{"compound": "amorphous InGaZnO₄ cooled from the melt at 270 K/ps", "system": "In atom (with a share of the trapped electrons; neighbours O at 2.12, 2.14 and 2.18 Å; nearest metal In at 2.90 Å; 3.11 Å from the defect) at interstitial H (charge -1; as a hydroxyl; nearest metals Ga at 2.5 Å, Ga at 2.6 Å, Zn at 2.6 Å, In at 2.7 Å and Ga at 2.8 Å)", "method": "LAK on r²SCAN geometries", "remark": "such values missed their lab check, which had only other elements; a learned potential made the glass; it may ionize in a larger cell; metals trap two of the electrons, and in HSE06 such forms are almost never as stable as charge +1; includes a lasting rearrangement of the glass", "quadrupole coupling C_Q of ¹¹⁵In [MHz]": -293, "field-gradient asymmetry η": 0.13}